Simulation summary

transition-state theory on r²SCAN+rVV10 run on amorphous Si3N4, surface groups: 4.3 NH2/nm² + 4.3 NH/nm², MoOF4 adsorbed on a full inhibitor layer of acetic acid (bound by AcOH + NH2* → C2H3O2* + NH3; 4.3 per nm²), less one molecule per cell,, in-plane cell area 1.16 nm² (remark: not checked against measurements; one patch of a glass that a learned potential made; the slab has a lower form; with estimated vibrations) finished: Arrhenius activation energy of molecular desorption (400 °C) = 1.24 eV, log10 of the prefactor of molecular desorption in s⁻¹ (400 °C) = 17.0, log10 of the rate constant of molecular desorption in s⁻¹ (250 °C) = 5.0, log10 of the rate constant of molecular desorption in s⁻¹ (400 °C) = 7.7, log10 of the rate constant of molecular desorption in s⁻¹ (550 °C) = 9.4